CuTi2Bi3 in P-4m2, #115, neutral Bi-on-Ti antisite (BiTi), 24-atom cell by BLYP -> D(E) averaged from about 0.4 eV below to about 0.4 eV above EF 0.693 states/eV per atom
VPd3 in Pm-3m, #221, Sn replacing Pd (Sn_{Pd}), 1 in 24 by DFT-PBEsol (remark: not the ground state) -> D(E) averaged from about 0.4 eV below to about 0.4 eV above EF 0.989 states/eV per atom, spin polarization near EF 82.28 %, maximum local spin moment 1.592 μ_B
CoNi3 in P-6m2, #187, neutral vacant Ni site (VNi) (next to 12 Ni), 36-atom cell by DFT-PBEsol -> D(E) averaged from about 0.4 eV below to about 0.4 eV above EF 1.317 states/eV per atom, spin polarization near EF -70.10 %, net magnetic moment of the simulation cell (spin only) 32.45 μ_B, maximum local spin moment 1.741 μ_B
SrPt2ZnIn in I-4m2, #119 by DFT-HSE06 -> D(E) averaged from about 0.4 eV below to about 0.4 eV above EF 0.356 states/eV per atom
NiAu2In in P4/mmm, neutral In-on-Ni antisite, 32-atom cell by DFT-HSE06 -> D(E) averaged from about 0.4 eV below to about 0.4 eV above EF 0.354 states/eV per atom
TiAg3Zn12 in P4/mmm, In substituting for Ag (site 1 of 2), 1 in 6 by r²SCAN+SOC -> D(E) averaged from about 0.4 eV below to about 0.4 eV above EF 0.326 states/eV per atom
Zr2Si in I4/mcm, Nb substituting for Si, 1 in 8 by optB86b-vdW -> D(E) averaged from about 0.4 eV below to about 0.4 eV above EF 0.759 states/eV per atom
Ba4Zn4N in I4/mmm, #139, Rb replacing Ba (RbBa), 1 in 16 by DFT-PBEsol -> D(E) averaged from about 0.4 eV below to about 0.4 eV above EF 0.699 states/eV per atom
AgNiTe2 in R-3m, #166, neutral O interstitial defect (O_{i}), 28-atom cell by DFT-PBEsol (remark: doubtful: the cell isn't fully relaxed) -> D(E) averaged from about 0.4 eV below to about 0.4 eV above EF 0.516 states/eV per atom
Pd7AuAl8 in Cm, #8 by DFT-r2SCAN -> D(E) averaged from about 0.4 eV below to about 0.4 eV above EF 0.355 states/eV per atom
Pd12In3Sn in P4/mmm, #123, neutral vacant In site (VIn) (site 1 of 2), 32-atom cell by GAM -> D(E) averaged from about 0.4 eV below to about 0.4 eV above EF 0.773 states/eV per atom
IrPd3Al4 in R3, #146, neutral vacant Al site (VAl) (next to 6 Al, 1 Ir and 6 Pd), 32-atom cell by DFT-r2SCAN -> D(E) averaged from about 0.4 eV below to about 0.4 eV above EF 0.380 states/eV per atom
La8Ir5Ni in I-4, neutral Ir vacancy (site 1 of 2), 28-atom cell by optB88-vdW -> D(E) averaged from about 0.4 eV below to about 0.4 eV above EF 0.619 states/eV per atom
Pd8BiP3 in Cm, #8 by AM05 -> D(E) averaged from about 0.4 eV below to about 0.4 eV above EF 0.362 states/eV per atom
LaHfP2 in R-3m, #166 by DFT-HSE06 -> D(E) averaged from about 0.4 eV below to about 0.4 eV above EF 0.284 states/eV per atom
PtNi3Si4 in P21/m by r²SCAN-L -> D(E) averaged from about 0.4 eV below to about 0.4 eV above EF 0.289 states/eV per atom
YCuSi in Pmmm, Ge substituting for Si, 1 in 8 by SOGGA -> D(E) averaged from about 0.4 eV below to about 0.4 eV above EF 0.511 states/eV per atom
Sc3As2Te in I4/mmm, #139, neutral Te-on-As antisite (TeAs), 30-atom cell by DFT (LDA) -> D(E) averaged from about 0.4 eV below to about 0.4 eV above EF 0.405 states/eV per atom
NiPdTl12 in I4/mmm, #139 by DFT (LDA) -> D(E) averaged from about 0.4 eV below to about 0.4 eV above EF 0.514 states/eV per atom
WMo9Ge6 in C2, #5 by DFT-HSE06 -> D(E) averaged from about 0.4 eV below to about 0.4 eV above EF 0.502 states/eV per atom
SrAg4In8 in C2/m, #12, neutral H interstitial defect (H_{i}), 26-atom cell by DFT-r2SCAN -> D(E) averaged from about 0.4 eV below to about 0.4 eV above EF 0.299 states/eV per atom
Ir6Pt4NiPd in P-1, #2 by DFT-r2SCAN -> D(E) averaged from about 0.4 eV below to about 0.4 eV above EF 1.231 states/eV per atom, enthalpy of mixing ΔH_mix from the C2/m end members Ir3Pt2Ni and Ir3Pt2Pd 2.949 meV/atom
V2Mo2Al3 in R-3m, #166, neutral vacant Mo site (Va_{Mo}), 28-atom cell by rSCAN -> D(E) averaged from about 0.4 eV below to about 0.4 eV above EF 0.586 states/eV per atom
ZrTa2Ir9 in P4/mmm, #123 by BLYP -> D(E) averaged from about 0.4 eV below to about 0.4 eV above EF 0.496 states/eV per atom